clean Ru(0001), reaction Hf(NMe2)4 → C8H23HfN4* + H* (by C-H scission; Hf(NMe2)4 = tetrakis(dimethylamido)hafnium) at a full inhibitor layer of butanethiol (bound by BuSH → C4H9S* + ½ H2; 5.7 per nm²), less one molecule per cell,, cell footprint 1.57 nm² by r2SCAN+rVV10 (remark: an unconfirmed saddle) → reacting C-H distance at the transition state 2.02 angstrom, reacting H-Ru distance at the transition state 1.73 angstrom, reacting C-Ru distance at the transition state 3.58 angstrom
clean Mo(110), reaction ZnEt2 → C4H9Zn* + H* (by C-H scission; ZnEt2 = diethylzinc) at a full inhibitor layer of aniline (bound by aniline → C6H6N* + ½ H2; 2.6 per nm²), cell footprint 1.54 nm² by r2SCAN+rVV10 (remark: the inhibitors move aside, over an unknown barrier) → reacting C-H distance at the transition state 1.62 angstrom, reacting H-Mo distance at the transition state 1.78 angstrom, reacting C-Mo distance at the transition state 2.13 angstrom
clean W(110), reaction HfCp2Cl2 → C10H9Cl2Hf* + H* (by C-H scission; HfCp2Cl2 = dichlorobis(cyclopentadienyl)hafnium) at a full inhibitor layer of aniline (bound by aniline → C6H6N* + ½ H2; 2.0 per nm²), cell footprint 1.48 nm² by r2SCAN+rVV10 → reacting C-H distance at the transition state 1.37 angstrom, reacting H-W distance at the transition state 2.44 angstrom, reacting C-W distance at the transition state 2.33 angstrom
clean Cu(111), reaction RuCp2 → C10H9Ru* + H* (by C-H scission; RuCp2 = bis(cyclopentadienyl)ruthenium) at a full inhibitor layer of ethanol (bound by EtOH → C2H5O* + ½ H2; 4.7 per nm²), cell footprint 1.48 nm² by r2SCAN+rVV10 (remark: an unconfirmed saddle; the inhibitors move aside, over an unknown barrier) → reacting C-H distance at the transition state 1.59 angstrom, reacting H-Cu distance at the transition state 1.81 angstrom, reacting C-Cu distance at the transition state 2.04 angstrom